{"formula": "HfOF", "sg": "I41md", "xc": "r2SCAN", "net magnetic moment μ [μB per atom]": 0.0}